DFT results

r2SCAN gives a Re-for-C substitution in 4H-SiC in P6_3mc, hexagonal (at the 2a Wyckoff position with 4 Si nearest neighbours, average distance 1.89 Å) a Bader charge of the Re atom (defect charge +3) of -0.54 e, a Bader charge of the Re atom (defect charge +2) of -1.05 e, a Bader charge of the Re atom (defect charge +1) of -1.33 e, a Bader charge of the Re atom (defect charge 0) of -1.61 e and a Bader charge of the Re atom (defect charge -1) of -1.85 e.